First-principles data

Compound, Space group, Case, Method, Remark, Result, experimental value
Rh5Ta3, Cmmm, "+2.4% (010) biaxial strain, out-of-plane dimension fixed", PET-OMat-S (machine-learned potential), -, energy difference ΔE with respect to the unstrained lattice 26.98 meV/atom; average in-plane stress (tensile positive) 11.05 GPa, -
Al2B3N3Sb2, R3m, -, vdW-DF2, -, formation energy per atom 0.1 eV per atom, -
Mo, -, uniaxially strained by -1.2% along [001], r2SCAN+rVV10, -, DOS near E_F (about ±0.2 eV) 0.567 states/eV per atom; average Fermi velocity 8.461 10⁵ m/s; energy difference ΔE with respect to the unstrained lattice 3.247 meV/atom; uniaxial stress (tension positive) -5.482 GPa, -
AlB3N4, R3m, -, RPA@r2SCAN, -, formation energy per atom -1.1 eV per atom, -
Bi2Sb6Sn3, R3m, -, r²SCAN, -, DOS near E_F (about ±0.4 eV) 0.362 states/eV per atom, -
Co2Lu3Zn, P4/mmm, -, PET-OMat-S (machine-learned potential), without LO-TO splitting, highest Γ-point phonon frequency 162 cm-1, -
CuIn2Pd2, I4/mmm, -, PBEsol, doubtful, DOS near E_F (about ±0.2 eV) 0.311 states/eV per atom, -
Gd4PSnTe2, P2/m, "P2/m ordered phase, 46% dissimilar pairs", r²SCAN, -, mean atomic volume 29 Å3/atom, -
Ca2CrO4, I4/mmm, "[110], [001] shear strain component = +3%", optPBE-vdW, -, net magnetization 0.3 μB per atom, -
CuLu2N3, Immm, -, SevenNet-0 (machine-learned potential), -, formation energy per atom -1.0 eV per atom, -
As2GaIn6Sb5, R3m, -, r²SCAN, -, formation energy per atom -0.2 eV per atom, -
calcium ferrite-type CaAl2O4, Pnma, at 8 GPa, HSE06, -, theoretical minimum direct energy gap 6.797 eV; hole effective mass m_h* harmonically averaged over directions 1.271 m₀, -
BrLiO2, P42/ncm, -, HSE06+BSE, -, lowest direct exciton binding energy 1.495 eV, -
27H-SiC, P3m1, +1% uniaxial strain along [11-20], DD-RSH-CAM, -, theoretical band gap 2.9 eV, "unstrained SiC (α, P63mc): band gap 3.0 eV (300 K)"
Ag3In2Sn3, R-3m, -, MACE-MPA-0 (machine-learned potential), -, incompressibility 48 GPa, -
Ag2O4PbSi, I-4, at p = 16 GPa, r²SCAN, -, mean atomic volume 13 Å3/atom, -